{"compound": "NaAlTe₂", "space_group": "I4/mcm", "system": "under an applied pressure of 1 GPa", "method": "DFT (PBE)", "remark": "doubtful", "hole effective mass (harmonic mean over directions) [m_0]": 0.663}
{"compound": "delafossite copper tantalum nitride", "space_group": "R3̄m", "system": "+1.6% (101̄0) biaxial strain", "method": "DFT (r2SCAN)", "hole effective mass (harmonic mean over directions) [m_0]": 0.356, "energy difference ΔE with respect to the unstrained lattice [meV per atom]": 9.410, "mean biaxial stress (tension positive) [GPa]": 7.676}